r²SCAN run on Ba2YScO5 (space group Cmc21) finished: high-frequency relative permittivity = 3.95, ε_ion = 14.9, index of refraction (n) = 1.99, double refraction = 0.051, electronic zero-frequency reflectivity R(0) = 0.109, electronic part of the polarisability (α_el) = 17.6 Å³ per formula unit
r²SCAN run on Ba3AgSbO6 (space group R-3c) finished: frequency of the most intense Raman mode = 605 cm-1, % of total integrated Raman intensity in the dominant peak = 42, Raman efficiency (strongest line) = 110 ×10⁻⁹ per cm per sr, summed Raman efficiency ΣS_i (all peaks) = 260 ×10⁻⁹ per cm per sr, Tr(ε_∞)/3 = 4.03
r²SCAN run on MgSnN2 (space group I-42d) finished: mean vibrational wavenumber of the Mg sublattice = 328 cm-1, mean vibrational wavenumber of the Sn sublattice = 187 cm-1, mean vibrational wavenumber of the N sublattice = 527 cm-1
r²SCAN run on LaRh2P2 (space group P4/nmm) finished: pressure coefficient of the highest-frequency mode = 2.7 cm-1/GPa, Grüneisen parameter of the highest-frequency mode = 1.17, minimum mode Grüneisen parameter for frequencies at or above 50 cm-1 = 0.5, elastic bulk modulus = 160 GPa